Calculated properties

r2SCAN+rVV10 run on amorphous SiO₂ slab bearing 4.1 OH per square nanometer of surface, band of the antisymmetric Si-O stretch of O bonded to two Si (the higher in wavenumber of 2 such; one mode per cell) at the reacting site after the step O-H* + O-SiCl3* → (O)2SiCl2* + HCl (earlier: SiCl4 binds at O-H and loses Cl as HCl), computational cell 1.5 nm² in area (remark: such values missed their lab check in r2SCAN+rVV10; one small patch, and a learned potential made the glass; the product may have lower forms) finished: vibrational frequency in the harmonic approximation = 1052 cm^-1, harmonic frequency of the deuterated isotopologue (D replacing H) = 1051 cm^-1
r2SCAN-D4//ωB97X-D3(BJ) run on gas-phase dissociative ionization e⁻ + InMe2(NHtBu) → InMe2 + NHtBu⁺ (rearranged) + 2 e⁻ (remark: not checked against measurements) finished: thermochemical onset at 0 K = 7.79 eV
HSE06 on r2SCAN geometries run on amorphous In-Ga-Zn oxide (In:Ga:Zn = 2:2:1), In atom (neighbours O at 2.09, 2.14, 2.17, 2.20 and 2.39 Å; nearest metal Ga at 3.08 Å; 3.12 Å from the defect) at interstitial H (charge +1; as a hydroxyl; nearest metals Ga at 2.5 Å, Ga at 2.5 Å, In at 2.6 Å, Ga at 2.7 Å and In at 3.1 Å) (remark: such values missed their lab check, which had only other elements; a learned potential made the glass) finished: QCC C_Q for In-115 = 282 MHz, η_Q = 0.56
HISS run on tin substituting for gallium near the interface of amorphous HfO₂ on amorphous InGaZnO₄, 3.3 Å into the amorphous InGaZnO4 from interface 1, at a site bonded to 4 O, Fermi level at the VBM of amorphous InGaZnO4, against grey Sn and α-Ga (remark: one site in one model; includes a wider rearrangement of the stack; not converged with the cell's size; a hybrid's energy for a metal is a doubtful reference; not checked against measurements) finished: E_form(q = +1) = -2.03 eV
r2SCAN+rVV10 run on P42/nmc tetragonal Hf₀.₅Zr₀.₅O₂, Sr on 6.25% of cation sites, compensating O vacancies on 3.12% of O sites, epitaxial constraint: polar phase (001), biaxial strain -2%, orientation of lowest energy for this phase, 1 SQS, Hf₁₅Zr₁₅Sr₂O₆₂ (remark: this method missed its lab check; the tetragonal cell is distorted, and is tetragonal only on average) finished: orientationally averaged static dielectric constant, clamped cell = 29.2, static ε_r normal to the film (constant strain, C_4 axis along the film normal) = 27.2, smallest principal component of the clamped static dielectric tensor = 23.8, intermediate principal component of the static permittivity tensor (clamped) = 28.7, highest principal static k value at fixed strain = 35.0
rev-vdW-DF2 run on CH2CHCH2 adsorbed on Ir(211) finished: closest C(ads)–Ir(surf) contact = 2.11 angstrom, maximum C–H bond distance in the adsorbate = 1.10 angstrom, carbon–carbon bond length in the adsorbate = 1.45 angstrom
r2SCAN+rVV10 run on hydroxylated m-HfO₂(1̄11) with singly coordinated and bridging OH at 2.3 and 2.3 per nm² respectively, after HF adsorption of 4.6 per nm², removal of one surface atom as HfF4(g), periodic surface cell, 1.31 nm² in area (remark: not checked against measurements; a rebuilt layer, which a real surface needn't reach; an upper bound) finished: removal energy of the most easily removed site found, with surface species providing any ligands = 8.42 eV
r2SCAN on r2SCAN+rVV10 geometries run on clean monoclinic ZrO₂(1̄11) slab, surface O atom (bonded to 2 Zr, and to B of the adsorbate; level with the adsorbate-free surface's top heavy atom) beside reacted B2H6 (rearranged), 0.75 nm⁻² coverage (remark: other products may be lower) finished: initial-state Bader charge of O (no core hole) = -1.47 e, final-state Bader charge of O, including the core-hole charge = -0.88 e